Relaxed structures from a DFT study of interstitial H in amorphous In-Si-Zn oxide (In:Si:Zn = 3:1:2)

They can include metastable forms and reference structures, such as a clean host or a free molecule. Learned potentials proposed many of the starting structures, and made any amorphous part.

A periodic cell (HIn30O85Si10Zn20, charge -1), relaxed in r2SCAN:
146
Lattice="12.1842 0 0 0 12.1842 0 0 0 12.1842" pbc="T T T"
O 9.299 4.051 0.075
H 3.542 5.083 0.114
O 4.36 10.423 0.118
Si 9.51 2.433 0.191
O 9.003 10.54 0.308
In 11.112 10.636 0.277
Si 2.851 10.853 0.594
O 2.893 0.285 0.705
In 7.912 5.648 0.673
O 1.312 7.354 0.651
In 2.149 3.882 0.828
O 9.112 7.683 0.771
O 0.162 0.079 1.021
O 3.959 2.682 0.974
Zn 4.871 4.632 0.996
O 0.243 4.657 0.998
In 11.339 7.447 0.967
O 5.94 6.531 1.083
O 3.664 7.793 1.289
In 5.943 11.301 1.329
O 9.177 1.899 1.689
O 6.29 1.543 1.813
O 6.107 9.078 1.776
In 8.279 9.309 1.841
Si 2.29 7.047 1.924
Si 5.212 7.719 1.911
O 11.532 9.368 1.899
O 2.423 10.341 2.104
Zn 11.984 1.608 2.33
O 2.497 5.492 2.311
In 3.353 1.3 2.595
O 1.66 2.608 2.555
O 8.48 5.181 2.56
O 5.833 4.134 2.665
Zn 9.135 0.3 2.821
O 7.614 11.25 2.757
Zn 11.915 4.786 2.864
O 11.157 6.604 2.918
In 0.538 10.844 2.876
Zn 9.179 3.447 3.046
O 4.754 11.675 3.029
Si 5.999 2.553 3.06
O 11.09 3.048 3.238
O 1.796 7.791 3.282
O 11.039 12.032 3.259
O 4.899 7.293 3.466
O 8.733 8.491 3.612
Zn 3.4 10.592 3.826
O 4.734 2.131 3.937
Zn 2.18 4.039 3.923
O 7.368 2.55 4.009
O 2.103 0.14 4.092
In 9.153 6.439 4.054
In 5.67 5.423 4.272
In 12.021 7.893 4.346
Zn 6.277 11.513 4.28
O 9.3 1.066 4.763
O 0.527 4.697 4.774
O 3.549 5.193 4.793
O 9.389 4.425 4.918
In 3.199 7.318 4.926
O 0.131 10.006 4.879
O 7.19 6.679 5.024
Zn 11.591 3.117 5.159
Si 7.912 1.668 5.291
O 3.152 9.465 5.283
In 10.819 11.711 5.335
O 2.472 2.486 5.438
In 7.853 8.994 5.378
Si 1.742 1.03 5.465
O 0.102 1.294 5.487
O 10.352 7.417 5.518
O 6.083 10.095 5.593
O 6.846 0.548 5.705
O 1.282 7.459 5.906
O 9.163 10.532 5.962
O 5.741 4.522 6.231
In 3.811 3.789 6.46
Si 9.18 4.053 6.454
Zn 0.951 5.606 6.451
O 8.191 2.695 6.557
In 1.251 9.447 6.67
O 1.957 0.164 6.822
O 4.463 7.415 6.811
In 4.558 9.525 6.925
O 10.625 3.499 6.994
In 6.611 6.316 7.031
O 8.556 5.262 7.313
Zn 10.014 7.743 7.316
O 7.819 8.125 7.298
O 2.527 5.112 7.547
O 11.094 11.817 7.468
Zn 6.496 11.899 7.476
O 11.685 5.638 7.742
Zn 9.182 11.337 7.673
Zn 0.227 1.021 7.799
O 5.74 1.4 8.035
O 11.839 8.886 8.019
O 2.777 9.825 8.018
O 3.51 2.601 8.282
O 0.44 2.867 8.3
Si 11.532 4.121 8.428
Zn 7.582 2.152 8.503
O 5.766 10.395 8.48
O 8.085 0.323 8.713
In 3.591 6.722 8.702
Zn 7.437 9.312 8.721
Zn 2.502 11.591 8.66
Si 4.534 1.595 9.046
O 5.825 6.29 8.96
O 9.793 7.192 9.128
O 9.189 10.141 9.319
In 11.422 10.516 9.303
In 2.135 3.815 9.357
O 7.349 3.764 9.357
In 8.748 5.313 9.442
O 10.29 3.939 9.504
In 11.962 7.041 9.49
O 0.807 12.089 9.457
O 1.793 7.424 9.617
O 3.809 0.312 9.717
O 0.38 4.812 9.835
O 3.661 5.06 10.046
In 5.617 4.498 10.141
O 4.358 8.258 10.327
O 5.031 2.363 10.435
Zn 5.308 10.232 10.519
Zn 6.103 7.449 10.616
O 7.1 9.125 10.647
In 8.508 11.732 10.742
O 10.723 11.93 10.804
O 7.776 6.421 10.918
In 9.187 8.301 10.889
O 11.255 9.093 10.991
In 0.324 0.945 11.232
O 1.778 2.537 11.158
O 8.508 1.66 11.349
In 2.527 8.3 11.322
O 10.963 6.485 11.357
In 11.317 4.434 11.481
Zn 3.462 1.566 11.562
O 6.489 12.012 11.595
O 1.824 10.223 11.7
In 6.514 1.997 11.978
O 11.093 2.317 11.985
O 6.421 4.111 12.07

A periodic cell (HIn30O85Si10Zn20, charge -1), relaxed in HSE06:
146
Lattice="12.1842 0 0 0 12.1842 0 0 0 12.1842" pbc="T T T"
O 9.298 4.071 0.028
H 3.514 5.062 0.113
O 4.372 10.429 0.143
Si 9.51 2.453 0.153
In 11.056 10.681 0.294
O 8.97 10.617 0.359
Si 2.857 10.841 0.61
O 2.882 0.271 0.717
In 7.896 5.634 0.667
O 1.314 7.354 0.678
In 2.157 3.858 0.829
O 9.115 7.708 0.762
O 0.134 0.098 1.01
O 3.965 2.655 0.957
O 0.257 4.616 0.98
Zn 4.872 4.616 0.985
In 11.342 7.5 0.956
O 5.938 6.53 1.069
O 3.663 7.776 1.302
In 5.95 11.298 1.34
O 9.211 1.916 1.657
O 6.314 1.56 1.812
O 6.107 9.065 1.771
In 8.266 9.313 1.833
Si 2.291 7.034 1.942
Si 5.215 7.708 1.913
O 11.51 9.403 1.886
O 2.405 10.347 2.12
O 2.49 5.478 2.316
Zn 12.003 1.615 2.353
O 8.52 5.176 2.521
In 3.362 1.293 2.586
O 1.683 2.6 2.557
O 5.832 4.145 2.665
Zn 9.133 0.312 2.803
Zn 11.919 4.814 2.843
O 7.609 11.253 2.762
O 11.169 6.641 2.902
In 0.521 10.824 2.878
Zn 9.195 3.44 3.041
O 4.764 11.675 3.032
Si 6.001 2.564 3.05
O 11.107 3.071 3.234
O 1.801 7.772 3.299
O 11.052 12.033 3.272
O 4.906 7.277 3.462
O 8.656 8.482 3.609
Zn 3.39 10.612 3.837
O 4.732 2.14 3.91
Zn 2.188 4.046 3.926
O 7.365 2.573 4.002
In 9.118 6.447 4.009
O 2.128 0.151 4.111
In 5.649 5.405 4.282
Zn 6.29 11.516 4.29
In 12.019 7.873 4.376
O 9.3 1.096 4.742
O 0.538 4.718 4.77
O 3.547 5.214 4.813
O 9.389 4.447 4.91
In 3.204 7.327 4.927
O 0.141 9.985 4.885
O 7.179 6.612 5.03
Zn 11.607 3.137 5.149
Si 7.916 1.691 5.277
O 3.191 9.45 5.282
In 10.827 11.735 5.337
O 2.486 2.503 5.44
In 7.909 9.029 5.408
Si 1.754 1.05 5.468
O 0.118 1.31 5.467
O 10.301 7.412 5.481
O 6.126 10.118 5.639
O 6.854 0.578 5.698
O 1.283 7.469 5.91
O 9.152 10.601 5.946
O 5.709 4.517 6.249
Si 9.192 4.067 6.439
O 8.195 2.723 6.543
In 3.789 3.802 6.48
Zn 0.963 5.611 6.456
In 1.272 9.443 6.686
O 1.959 0.211 6.838
O 4.456 7.412 6.838
In 4.585 9.514 6.928
O 10.632 3.523 6.981
In 6.548 6.311 7.025
O 8.604 5.304 7.309
Zn 9.79 7.239 7.251
O 7.782 8.083 7.279
O 11.114 11.826 7.454
Zn 6.496 11.877 7.465
O 2.524 5.122 7.562
O 11.66 5.667 7.726
Zn 9.221 11.351 7.69
Zn 0.241 1.034 7.801
O 5.706 1.363 8.024
O 2.818 9.862 7.985
O 12.018 8.944 8.152
O 3.522 2.629 8.299
O 0.442 2.895 8.277
Si 11.536 4.145 8.427
Zn 7.546 2.135 8.465
O 5.788 10.361 8.489
O 8.07 0.316 8.704
In 3.593 6.711 8.731
Zn 7.471 9.297 8.716
Zn 2.48 11.595 8.672
Si 4.524 1.596 9.047
O 5.816 6.272 8.972
O 9.788 7.145 9.141
O 7.319 3.767 9.293
O 9.188 10.156 9.326
In 11.425 10.531 9.332
In 2.123 3.818 9.367
O 10.293 3.942 9.49
In 8.732 5.26 9.485
In 11.972 7.1 9.456
O 0.792 12.113 9.479
O 3.772 0.342 9.729
O 1.817 7.376 9.668
O 0.366 4.822 9.8
O 3.661 5.039 10.047
In 5.603 4.466 10.124
O 5.055 2.346 10.427
O 4.364 8.242 10.362
Zn 5.318 10.165 10.531
Zn 6.112 7.422 10.63
O 7.131 9.083 10.645
In 8.497 11.742 10.741
O 10.701 11.943 10.802
O 7.792 6.398 10.928
In 9.195 8.275 10.881
O 11.199 9.128 11.038
In 0.302 0.962 11.236
O 1.772 2.54 11.156
O 8.487 1.677 11.339
O 11.02 6.521 11.352
In 2.537 8.275 11.351
Zn 3.442 1.537 11.548
In 11.33 4.47 11.47
O 6.497 12.012 11.618
O 1.857 10.194 11.709
O 11.079 2.347 11.915
In 6.505 1.987 11.984
O 6.415 4.103 12.046

A periodic cell (HIn30O85Si10Zn20, charge -1), relaxed in r2SCAN:
146
Lattice="12.1842 0 0 0 12.1842 0 0 0 12.1842" pbc="T T T"
O 4.374 10.552 0.057
Si 9.6 2.454 0.161
O 9.073 10.347 0.176
In 11.194 10.466 0.202
O 1.398 7.461 0.523
Si 2.877 10.958 0.576
O 2.932 0.401 0.734
In 7.902 5.637 0.675
O 9.157 7.597 0.802
O 3.803 2.952 1.038
In 1.839 3.994 0.958
O 5.906 6.596 0.972
O 0.141 12.182 1.028
Zn 4.818 4.701 1.121
In 11.411 7.231 1.103
O 3.745 8.064 1.237
O 12.163 5.138 1.342
In 5.967 11.342 1.3
O 3.055 5.588 1.649
O 9.208 1.933 1.658
Si 2.463 7.116 1.706
O 6.173 9.131 1.745
O 6.197 1.601 1.751
In 8.328 9.299 1.812
Si 5.25 7.795 1.862
O 11.562 9.274 1.874
O 2.434 10.392 2.062
Zn 11.94 1.573 2.396
O 8.508 5.141 2.527
In 3.341 1.359 2.624
O 1.582 2.618 2.668
O 5.918 4.164 2.693
O 7.674 11.292 2.68
Zn 9.165 0.342 2.825
In 0.521 10.802 2.834
Si 6.002 2.575 3.046
O 4.798 11.701 3.025
Zn 9.161 3.425 3.075
Zn 11.761 4.843 3.19
O 11.033 6.677 3.17
O 1.838 7.463 3.151
O 11.048 12.034 3.267
O 11.053 3.016 3.352
O 4.916 7.283 3.39
O 8.659 8.486 3.591
Zn 3.444 10.596 3.782
O 4.724 2.198 3.932
O 7.375 2.48 3.979
In 9.031 6.442 4.039
O 2.121 0.114 4.063
Zn 2.098 3.832 4.121
Zn 6.359 11.437 4.243
In 5.622 5.434 4.275
In 11.835 7.969 4.527
O 3.48 5.112 4.697
O 9.313 1.084 4.795
In 3.149 7.274 4.829
O 0.508 4.605 4.938
O 0.129 10.018 4.865
O 9.299 4.468 4.955
O 7.137 6.648 5.058
O 3.151 9.42 5.205
Si 7.898 1.642 5.3
Zn 11.539 3.016 5.277
In 10.814 11.707 5.345
In 7.939 8.944 5.44
Si 1.752 0.917 5.475
O 0.128 1.227 5.505
O 2.509 2.363 5.521
O 6.112 9.99 5.482
O 10.074 7.54 5.6
O 6.839 0.508 5.697
O 1.244 7.461 5.848
O 9.12 10.588 5.922
O 5.723 4.499 6.213
In 3.849 3.719 6.453
Si 9.118 4.055 6.481
Zn 0.962 5.646 6.528
O 8.127 2.699 6.559
In 1.348 9.479 6.647
O 4.441 7.35 6.754
In 4.627 9.462 6.839
O 1.947 12.155 6.773
O 10.56 3.487 7.004
In 6.517 6.29 7.064
O 7.707 8.052 7.344
O 8.53 5.25 7.409
Zn 9.714 7.246 7.362
O 2.603 5.118 7.529
Zn 6.481 11.93 7.497
O 11.026 11.872 7.462
O 11.622 5.651 7.741
Zn 9.129 11.333 7.651
Zn 0.216 1.016 7.821
O 5.777 1.463 8.027
O 11.991 8.914 7.983
O 2.897 9.749 7.996
O 0.461 2.9 8.16
O 3.541 2.572 8.298
Si 11.526 4.114 8.434
O 5.813 10.372 8.404
Zn 7.609 2.152 8.524
Zn 2.522 11.513 8.647
O 8.084 0.325 8.728
In 3.602 6.739 8.736
Zn 7.437 9.269 8.758
Si 4.558 1.535 9.049
O 5.73 6.252 9.003
In 2.163 3.86 9.25
O 9.746 7.122 9.213
In 11.394 10.488 9.188
O 9.175 10.121 9.282
O 0.8 12.012 9.375
O 7.322 3.704 9.481
O 10.322 3.86 9.524
In 11.927 7.142 9.482
O 3.95 0.148 9.583
In 8.777 5.199 9.613
O 1.787 7.401 9.561
O 0.391 4.767 9.784
In 5.562 4.48 10.186
O 3.594 5.046 10.237
O 4.339 8.317 10.298
Zn 5.261 10.284 10.417
O 5.011 2.288 10.475
O 1.833 2.164 10.729
Zn 6.054 7.459 10.714
O 7.068 9.121 10.667
In 8.539 11.695 10.724
O 11.322 9.04 10.83
O 10.73 11.846 10.793
O 7.729 6.405 10.935
In 9.182 8.294 10.945
In 0.296 0.751 11.221
In 2.459 8.466 11.172
O 8.631 1.65 11.314
H 1.519 2.88 11.379
O 11.041 6.475 11.355
In 11.494 4.467 11.579
O 6.591 12.064 11.604
Zn 3.543 1.778 11.709
O 1.823 10.396 11.656
In 6.652 2.032 11.93
O 11.21 2.319 12.031
O 6.343 4.122 12.121
O 9.356 4.065 12.177

A periodic cell (HIn30O85Si10Zn20, charge -1), relaxed in HSE06:
146
Lattice="12.1842 0 0 0 12.1842 0 0 0 12.1842" pbc="T T T"
O 4.394 10.547 0.073
Si 9.606 2.464 0.15
O 9.054 10.322 0.155
In 11.16 10.456 0.163
O 1.414 7.446 0.53
Si 2.891 10.938 0.582
O 2.937 0.377 0.743
In 7.902 5.62 0.676
O 9.161 7.589 0.798
In 1.828 3.982 0.935
O 3.808 2.917 1.036
O 5.918 6.582 0.964
O 0.12 12.131 0.988
Zn 4.817 4.665 1.127
In 11.414 7.22 1.125
O 3.76 8.04 1.23
In 5.984 11.325 1.306
O 12.145 5.173 1.377
O 3.059 5.561 1.638
O 9.24 1.94 1.651
Si 2.482 7.09 1.702
O 6.186 9.108 1.73
O 6.228 1.606 1.752
In 8.33 9.28 1.804
O 11.536 9.27 1.826
Si 5.263 7.776 1.856
O 2.42 10.391 2.069
Zn 11.966 1.585 2.466
O 8.517 5.151 2.521
In 3.347 1.363 2.607
O 1.591 2.618 2.67
O 5.916 4.158 2.711
O 7.694 11.275 2.669
Zn 9.171 0.348 2.815
In 0.49 10.762 2.783
Si 6.008 2.567 3.044
O 4.824 11.677 3.019
Zn 9.166 3.432 3.073
O 1.867 7.443 3.142
Zn 11.752 4.877 3.218
O 11.015 6.719 3.211
O 11.08 12.043 3.263
O 11.051 3.044 3.374
O 4.926 7.267 3.38
O 8.61 8.481 3.594
Zn 3.427 10.622 3.787
O 4.729 2.176 3.911
O 7.38 2.479 3.978
In 8.998 6.451 4.038
O 2.181 0.142 4.09
Zn 2.108 3.844 4.121
Zn 6.371 11.427 4.246
In 5.61 5.424 4.285
In 11.779 7.982 4.595
O 3.483 5.138 4.713
O 9.317 1.081 4.78
In 3.147 7.284 4.811
O 0.137 10.012 4.845
O 0.526 4.622 4.943
O 9.296 4.497 4.961
O 7.119 6.617 5.065
O 3.17 9.41 5.201
Si 7.908 1.641 5.292
Zn 11.554 3.04 5.291
In 10.844 11.729 5.335
Si 1.777 0.957 5.475
O 0.153 1.248 5.457
O 2.527 2.404 5.53
In 7.98 8.967 5.462
O 6.146 10 5.522
O 10.015 7.568 5.62
O 6.858 0.51 5.699
O 1.233 7.468 5.831
O 9.156 10.61 5.911
O 5.697 4.509 6.229
O 8.14 2.704 6.545
In 3.829 3.76 6.482
Si 9.121 4.066 6.478
Zn 0.96 5.657 6.539
In 1.363 9.456 6.639
O 1.944 0.057 6.804
O 4.429 7.356 6.777
In 4.637 9.451 6.835
O 10.562 3.51 6.998
In 6.496 6.294 7.064
O 7.69 8.044 7.336
O 8.526 5.25 7.415
Zn 9.658 7.177 7.375
O 11.046 11.898 7.44
Zn 6.456 11.931 7.508
O 2.591 5.136 7.553
Zn 9.15 11.387 7.636
Zn 0.256 1.022 7.825
O 11.615 5.667 7.751
O 5.741 1.459 8.019
O 12.016 8.937 7.978
O 2.902 9.785 7.955
O 0.459 2.921 8.153
O 3.553 2.631 8.324
Si 11.525 4.127 8.443
O 5.799 10.359 8.414
Zn 7.573 2.163 8.489
O 8.059 0.336 8.716
Zn 7.447 9.28 8.744
Zn 2.508 11.521 8.656
In 3.602 6.729 8.752
O 5.725 6.234 9.004
Si 4.541 1.558 9.055
O 9.742 7.11 9.235
In 11.376 10.495 9.164
In 2.148 3.876 9.273
O 9.162 10.154 9.251
O 0.775 11.994 9.392
O 7.309 3.71 9.462
O 10.316 3.861 9.514
In 11.92 7.158 9.488
O 3.903 0.196 9.591
In 8.778 5.176 9.626
O 1.784 7.405 9.56
O 0.377 4.767 9.783
In 5.559 4.461 10.184
O 3.604 5.043 10.23
O 4.333 8.286 10.311
Zn 5.268 10.193 10.434
O 5.019 2.283 10.483
O 7.082 9.073 10.649
O 1.804 2.143 10.718
Zn 6.063 7.419 10.714
In 8.533 11.706 10.71
O 11.289 9.051 10.791
O 10.701 11.845 10.774
O 7.742 6.371 10.944
In 9.177 8.275 10.953
In 0.258 0.75 11.216
In 2.46 8.431 11.186
O 8.619 1.663 11.322
H 1.493 2.852 11.361
O 11.085 6.486 11.367
In 11.529 4.48 11.608
O 6.618 12.061 11.631
Zn 3.514 1.757 11.695
O 1.867 10.356 11.653
In 6.649 2.021 11.939
O 11.202 2.322 11.995
O 6.343 4.107 12.114
O 9.374 4.074 12.175

A periodic cell (HIn30O85Si10Zn20, charge -1), relaxed in r2SCAN:
146
Lattice="12.1842 0 0 0 12.1842 0 0 0 12.1842" pbc="T T T"
O 6.389 4.101 0.015
O 4.379 10.632 0.148
Si 9.527 2.479 0.151
In 11.097 10.641 0.35
O 9.014 10.709 0.447
O 1.544 7.573 0.489
Si 2.887 11.085 0.597
In 7.996 5.718 0.672
O 9.195 7.719 0.749
O 3.027 0.534 0.8
In 2.286 3.931 0.944
In 11.49 7.492 0.876
O 0.209 0.07 1.043
O 0.4 4.76 1.054
Zn 4.995 5.125 1.097
In 5.952 11.402 1.343
O 3.877 8.143 1.445
O 8.989 1.956 1.605
O 6.227 6.661 1.613
O 5.878 1.631 1.718
Si 2.538 7.225 1.738
O 3.127 5.7 1.8
O 6.201 9.255 1.933
In 8.336 9.345 1.854
O 11.617 9.345 1.939
O 2.419 10.508 2.075
Zn 11.982 1.645 2.171
Si 5.342 7.898 2.153
O 8.535 5.116 2.514
O 1.749 2.569 2.604
O 5.721 4.153 2.701
Zn 9.125 0.351 2.759
In 3.278 1.089 2.848
O 11.141 6.61 2.832
O 7.587 11.375 2.766
Zn 11.851 4.785 2.855
In 0.531 10.885 2.935
Zn 9.116 3.379 3.043
Si 5.854 2.58 3.056
O 11.057 3.004 3.137
O 4.736 11.642 3.122
O 1.808 7.574 3.151
O 10.944 11.977 3.23
O 8.735 8.474 3.613
O 4.898 7.456 3.679
Zn 3.516 10.324 3.731
O 7.252 2.457 3.941
O 4.609 2.189 3.989
In 9.122 6.404 3.987
O 1.934 0.061 4.142
Zn 2.1 3.824 4.066
In 5.603 5.484 4.27
In 11.946 7.898 4.264
Zn 6.335 11.412 4.312
O 0.434 4.593 4.73
O 3.452 5.1 4.686
O 9.233 1.11 4.76
O 9.322 4.363 4.899
In 3.092 7.238 4.895
O 0.044 9.956 4.871
Zn 11.435 3.032 5.106
O 7.202 6.612 5.056
O 3.052 9.389 5.245
Si 7.814 1.651 5.277
In 10.677 11.656 5.298
In 7.794 8.885 5.389
O 5.975 9.899 5.432
Si 1.58 0.941 5.508
O 12.145 1.24 5.489
O 2.382 2.359 5.494
O 10.308 7.306 5.484
O 6.761 0.526 5.721
O 1.174 7.404 5.83
O 8.975 10.547 5.908
O 5.667 4.515 6.199
In 3.813 3.646 6.419
Si 9.086 4.01 6.439
Zn 0.851 5.545 6.373
O 8.05 2.701 6.538
In 1.2 9.416 6.645
O 4.373 7.332 6.745
O 1.801 0.046 6.824
In 4.53 9.459 6.893
O 10.515 3.42 6.967
In 6.539 6.262 7.074
O 8.537 5.235 7.35
Zn 9.787 7.236 7.261
O 7.776 8.031 7.33
O 2.446 4.956 7.416
O 11.02 11.668 7.414
Zn 6.524 11.977 7.527
O 11.604 5.547 7.684
Zn 9.127 11.212 7.673
Zn 0.087 0.897 7.812
O 2.755 9.785 7.958
O 11.964 8.8 8.123
O 5.847 1.471 8.19
O 3.501 2.389 8.231
O 0.348 2.766 8.171
O 5.85 10.391 8.327
Si 11.461 4.019 8.379
In 3.493 6.524 8.547
Zn 7.67 2.158 8.62
Zn 2.474 11.564 8.613
O 8.168 0.317 8.726
Zn 7.393 9.242 8.759
O 5.664 6.329 8.962
Si 4.555 1.508 9.116
O 9.812 7.064 9.149
In 2.058 3.596 9.217
O 9.197 10.082 9.341
In 11.39 10.41 9.313
O 7.259 3.766 9.445
In 11.999 6.955 9.405
O 0.747 11.942 9.379
O 10.269 3.807 9.496
O 4 0.05 9.561
In 8.757 5.2 9.569
O 1.857 7.328 9.588
O 0.36 4.707 9.739
O 3.536 4.858 9.923
O 4.327 8.762 10.172
In 5.57 4.605 10.283
Zn 5.093 10.6 10.349
O 4.896 2.292 10.555
Zn 5.884 7.62 10.643
O 7.16 9.079 10.682
In 8.527 11.707 10.749
O 1.709 2.247 10.823
O 10.723 11.883 10.821
O 7.74 6.395 10.922
In 9.159 8.229 10.852
In 2.492 8.636 11.043
O 11.24 9.07 11.103
In 0.32 0.807 11.179
H 3.912 6.054 11.199
O 8.584 1.71 11.252
O 11.126 6.428 11.337
In 11.475 4.387 11.509
O 4.765 6.267 11.624
O 1.854 10.541 11.65
O 6.555 12.08 11.581
Zn 3.36 2.088 11.818
In 6.593 2.033 11.931
O 11.15 2.292 12.126
O 9.382 4.102 12.167

A periodic cell (HIn30O85Si10Zn20, charge -1), relaxed in HSE06:
146
Lattice="12.1842 0 0 0 12.1842 0 0 0 12.1842" pbc="T T T"
O 6.386 4.09 0
Si 9.536 2.48 0.152
O 4.384 10.655 0.173
In 11.068 10.651 0.341
O 8.999 10.701 0.448
O 1.553 7.567 0.505
Si 2.884 11.082 0.611
In 8.002 5.714 0.672
O 9.2 7.722 0.746
O 3.007 0.53 0.814
In 2.285 3.932 0.946
In 11.487 7.514 0.888
O 0.177 0.075 1.036
O 0.399 4.732 1.055
Zn 5.005 5.123 1.091
In 5.961 11.402 1.348
O 3.883 8.135 1.456
O 9.025 1.951 1.609
O 6.234 6.664 1.58
O 5.903 1.639 1.704
Si 2.547 7.214 1.748
O 3.131 5.69 1.798
In 8.327 9.333 1.847
O 6.203 9.243 1.933
O 11.616 9.366 1.906
O 2.399 10.512 2.083
Zn 12.011 1.678 2.155
Si 5.351 7.884 2.152
O 8.568 5.135 2.505
O 1.759 2.572 2.605
O 5.739 4.16 2.707
Zn 9.124 0.347 2.767
In 3.272 1.083 2.85
O 11.157 6.636 2.834
O 7.581 11.369 2.762
Zn 11.85 4.801 2.858
In 0.513 10.877 2.931
Si 5.861 2.581 3.039
Zn 9.127 3.389 3.035
O 11.065 3.014 3.137
O 4.733 11.644 3.116
O 1.823 7.558 3.159
O 10.937 11.942 3.255
O 8.693 8.466 3.613
O 4.91 7.422 3.668
Zn 3.507 10.325 3.721
O 7.251 2.454 3.935
O 4.608 2.19 3.95
In 9.101 6.412 3.995
O 1.936 0.067 4.147
Zn 2.111 3.819 4.077
In 5.591 5.46 4.29
In 11.952 7.877 4.292
Zn 6.325 11.418 4.31
O 0.445 4.595 4.729
O 3.455 5.106 4.704
O 9.231 1.109 4.759
O 9.325 4.37 4.899
In 3.104 7.237 4.891
O 0.062 9.927 4.87
Zn 11.438 3.04 5.103
O 7.187 6.584 5.062
O 3.069 9.37 5.234
Si 7.816 1.654 5.27
In 10.679 11.651 5.304
In 7.8 8.906 5.395
O 5.982 9.899 5.433
Si 1.586 0.954 5.507
O 12.156 1.253 5.483
O 2.406 2.362 5.493
O 10.299 7.302 5.479
O 6.767 0.533 5.719
O 1.187 7.394 5.829
O 8.983 10.552 5.918
O 5.641 4.519 6.223
In 3.799 3.654 6.449
Si 9.091 4.017 6.436
Zn 0.855 5.536 6.379
O 8.057 2.709 6.526
In 1.209 9.387 6.644
O 1.805 0.084 6.834
O 4.361 7.334 6.758
In 4.534 9.452 6.878
O 10.516 3.443 6.973
In 6.528 6.266 7.072
O 8.532 5.238 7.345
Zn 9.758 7.212 7.26
O 7.771 8.026 7.313
O 2.443 4.955 7.431
O 11.027 11.679 7.402
Zn 6.502 11.984 7.531
O 11.62 5.555 7.704
Zn 9.14 11.252 7.679
Zn 0.1 0.902 7.81
O 2.763 9.804 7.919
O 11.993 8.812 8.143
O 5.818 1.478 8.174
O 3.491 2.404 8.247
O 0.34 2.778 8.181
O 5.846 10.38 8.311
Si 11.463 4.031 8.395
In 3.489 6.51 8.547
Zn 7.637 2.17 8.584
Zn 2.454 11.562 8.612
O 8.14 0.328 8.728
Zn 7.401 9.251 8.75
O 5.657 6.329 8.956
Si 4.542 1.513 9.117
In 2.048 3.594 9.239
O 9.822 7.059 9.156
O 9.192 10.107 9.331
In 11.377 10.41 9.313
O 7.25 3.776 9.429
In 12.008 6.964 9.408
O 0.726 11.929 9.389
O 3.993 0.051 9.546
O 10.265 3.828 9.501
In 8.752 5.197 9.556
O 1.869 7.326 9.597
O 0.355 4.7 9.757
O 3.547 4.846 9.91
O 4.322 8.781 10.208
In 5.576 4.607 10.279
Zn 5.057 10.615 10.345
O 4.897 2.275 10.557
Zn 5.872 7.619 10.644
O 7.19 9.029 10.663
In 8.525 11.715 10.746
O 1.712 2.209 10.801
O 10.707 11.889 10.821
O 7.766 6.365 10.927
In 9.165 8.214 10.853
In 2.5 8.612 11.07
O 11.209 9.091 11.094
In 0.3 0.808 11.177
H 3.916 6.008 11.169
O 8.578 1.716 11.268
O 11.169 6.452 11.349
In 11.465 4.408 11.52
O 4.751 6.252 11.608
O 6.567 12.078 11.59
O 1.878 10.518 11.657
Zn 3.349 2.074 11.814
In 6.593 2.029 11.922
O 11.152 2.304 12.1
O 9.393 4.101 12.183
